Simulation summary

ZrSiO4 (I41/amd), La on Zr's site, net spin 2 μB at charge +1 and 1 μB at charge 0
functional: HISS
remark: such values missed their lab check
1D effective phonon energy ħΩ, charge +1, +1/0 CCD: 38 meV
relaxation energy in charge state 0, from the equilibrium geometry of charge state +1: 1.51 eV
mean number of phonons emitted (Huang–Rhys factor) on relaxing in charge state 0 from the charge +1 geometry: 31
1D effective phonon energy ħΩ, charge 0, +1/0 CCD: 44 meV
emission linewidth at 0 K for electron capture by the +1 charge state: 0.66 eV

monoclinic ZrO2 (#14), point defect Ti_Zr, spin state with total moment 1 μB for defect charge +1 and 0 μB for defect charge 0
functional: HISS
remark: the same atoms are lower as another defect; such values missed their lab check
1D effective phonon energy ħΩ, charge +1, +1/0 CCD: 37 meV
relaxation energy in charge state 0, from the equilibrium geometry of charge state +1: 1.51 eV
mean number of phonons emitted (Huang–Rhys factor) on relaxing in charge state 0 from the charge +1 geometry: 36
1D effective phonon energy ħΩ, charge 0, +1/0 CCD: 38 meV
emission linewidth at 0 K for electron capture by the +1 charge state: 0.60 eV

ordered Hf0.5Zr0.5O2 (#7), nearest-neighbor Mg_Hf–H_i pair, total spin moment of 1 μB in the +2 charge state and 0 μB in the +1 charge state, with a metastable structure in the +1 charge state
functional: DFT-r2SCAN
remark: one charge would lose its carrier to a band; such values missed their lab check
1D effective phonon energy ħΩ, charge +2, +2/+1 CCD: 27 meV
relaxation energy in charge state +1, from the equilibrium geometry of charge state +2: 1.14 eV
mean number of phonons emitted (Huang–Rhys factor) on relaxing in charge state +1 from the charge +2 geometry: 30
1D effective phonon energy ħΩ, charge +1, +2/+1 CCD: 32 meV
emission linewidth at 0 K for electron capture by the +2 charge state: 0.54 eV

monoclinic HfO2, nearest-neighbor In_Hf–Lu_Hf pair, spin state with total moment 0 μB for defect charge 0 and 1 μB for defect charge -1
functional: DFT-HSE06
remark: one charge is never the lowest (negative U); one vibration describes it poorly; such values missed their lab check
1D effective phonon energy ħΩ, charge 0, 0/-1 CCD: 77 meV
mean number of phonons emitted (Huang–Rhys factor) on relaxing in charge state -1 from the charge 0 geometry: 140
1D effective phonon energy ħΩ, charge -1, 0/-1 CCD: 28 meV

ZnGaInO4 (#10), nearest-neighbor Al_Ga–Li_Zn pair, no cation disorder, net spin moment per supercell 1 μB in charge state 0 and 0 μB in charge state -1
functional: DFT-r2SCAN
remark: the pair isn't bound at some charges; depends on the cell's size; such values missed their lab check
1D effective phonon energy ħΩ, charge 0, 0/-1 CCD: 24 meV
relaxation energy in charge state -1, from the equilibrium geometry of charge state 0: 0.30 eV
mean number of phonons emitted (Huang–Rhys factor) on relaxing in charge state -1 from the charge 0 geometry: 5.0
1D effective phonon energy ħΩ, charge -1, 0/-1 CCD: 33 meV
emission linewidth at 0 K for electron capture by the 0 charge state: 0.34 eV

cassiterite (SnO2), point defect N_O, spin state with total moment 2 μB for defect charge +1 and 1 μB for defect charge 0
functional: DFT-HSE06
remark: one charge is never the lowest (negative U); such values missed their lab check
1D effective phonon energy ħΩ, charge +1, +1/0 CCD: 24 meV
relaxation energy in charge state 0, from the equilibrium geometry of charge state +1: 1.33 eV
mean number of phonons emitted (Huang–Rhys factor) on relaxing in charge state 0 from the charge +1 geometry: 34
1D effective phonon energy ħΩ, charge 0, +1/0 CCD: 35 meV
emission linewidth at 0 K for electron capture by the +1 charge state: 0.56 eV

zinc-blende Si0.5Ge0.5, nearest-neighbor V_Ge–H_i pair, ordered alloy, total magnetic moment 1 μB for q = 0 and 0 μB for q = -1
functional: DD-r2SCAN
remark: the same atoms are lower as another defect; the spin is unsure; a lower electronic state was found; such values missed their lab check
1D effective phonon energy ħΩ, charge 0, 0/-1 CCD: 14 meV
relaxation energy in charge state -1, from the equilibrium geometry of charge state 0: 0.35 eV
mean number of phonons emitted (Huang–Rhys factor) on relaxing in charge state -1 from the charge 0 geometry: 25
1D effective phonon energy ħΩ, charge -1, 0/-1 CCD: 14 meV

theta-Al2O3, point defect N_O, O site with Al coordination number 3 and average bond distance 1.83 Å, supercell moment 0 μB for charge +3, 1 μB for charge +2
functional: DFT-r2SCAN
remark: it has rearranged away from the named sites; the same atoms are lower as another defect; one vibration describes it poorly; one charge would lose its carrier to a band; such values missed their lab check
1D effective phonon energy ħΩ, charge +3, +3/+2 CCD: 66 meV
mean number of phonons emitted (Huang–Rhys factor) on relaxing in charge state +2 from the charge +3 geometry: 88
1D effective phonon energy ħΩ, charge +2, +3/+2 CCD: 56 meV